First-principles data

r2SCAN+rVV10 predicts that LiCePo2 [R-3m] has an n-type DOS effective mass of 20 m₀, a Nc at 300 K of 2.2e+21 cm⁻³, an energy separation to the next conduction band of the same spin of 0.00 eV, a m*_DOS,h of 28 m₀, an effective density of states for holes at T = 300 K of 3.7e+21 cm⁻³ and a VB1–VB2 splitting in the spin channel of the VBM of 0.30 eV.